orthorhombic Nb$_{2}$Cs$_{5}$S$_{4}$Cl$_{9}$ (space group #71) by r2SCAN+rVV10 -> E(VB) − E(VB−1) 0.99 eV
monoclinic BeSrGe$_{2}$O$_{6}$ (space group #15) by DFT-r2SCAN -> E(VB) − E(VB−1) 0.00 eV
Li2SrSiSe4 (space group I-42m) by DFT-r2SCAN -> E(VB) − E(VB−1) 0.38 eV
CaZnCl4 (space group I41/a) by DFT-r2SCAN -> E(VB) − E(VB−1) 0.00 eV